Computed values

formula, symmetry, functional, result
TiRh, No. 123, r2SCAN meta-GGA, √⟨v_F²⟩ 3.71 10⁵ m/s
Rh3Bi2S2, C2/m, r2SCAN meta-GGA, √⟨v_F²⟩ 3.95 10⁵ m/s; intermediate-to-minimum plasma frequency ratio 1.4
Ni2B, I4/mcm, r2SCAN meta-GGA, √⟨v_F²⟩ 3.85 10⁵ m/s; intermediate-to-minimum plasma frequency ratio 1.0
Y3Os2Ge3, No. 63, r2SCAN meta-GGA, √⟨v_F²⟩ 3.04 10⁵ m/s